First-principles data

Formula  Case  Theory  Remark  Result
amorphous oxide of In and Zn in the atomic ratio 1:2  Zn atom (bonded to 4 O; 3.31 Å from the defect) at interstitial H (charge -1; as H on metal; nearest metals Zn at 1.6 Å, In at 1.8 Å, Zn at 2.3 Å, Zn at 3.3 Å and In at 3.4 Å)  LAK on r2SCAN geometries  such values missed their lab check; a learned potential made the glass; usually not the lowest form at this charge  C_Q(⁶⁷Zn) 17.5 MHz
amorphous oxide of Ga and Zn in the atomic ratio 1:5  Zn atom (bonded to 4 O; 3.04 Å from the defect) at an O vacancy holding two H (charge +2; as one H on metal and a hydroxyl; the missing O was bonded to 4 Zn; nearest metals Zn at 1.9 Å, Zn at 1.9 Å, Zn at 2.3 Å, Zn at 2.9 Å and Zn at 3.1 Å)  DFT (r2SCAN)  such values missed their lab check; a learned potential made the glass  C_Q(⁶⁷Zn) 19.7 MHz; asymmetry parameter η of the electric field gradient tensor 0.86
amorphous oxide of Ga and Zn in the atomic ratio 1:2  Zn atom (bonded to 4 O at 1.97 to 2.14 Å), melt-quench model no. 6, without defects  DFT (r2SCAN)  such values missed their lab check; a learned potential made the glass  C_Q(⁶⁷Zn) 23.6 MHz; asymmetry parameter η of the electric field gradient tensor 0.33
amorphous Ga-Zn oxide (Ga:Zn = 1:1)  Zn atom (bonded to 5 O; 3.96 Å from the defect) at an O vacancy holding one H (charge -1; as H on metal; the missing O was bonded to 1 Ga and 3 Zn; nearest metals Zn at 1.7 Å, Ga at 1.7 Å, Zn at 1.8 Å, Zn at 2.1 Å and Zn at 3.7 Å)  DFT (r2SCAN)  such values missed their lab check; a learned potential made the glass; it may ionize in a larger cell; metals trap two of the electrons  C_Q(⁶⁷Zn) -21.8 MHz; asymmetry parameter η of the electric field gradient tensor 0.86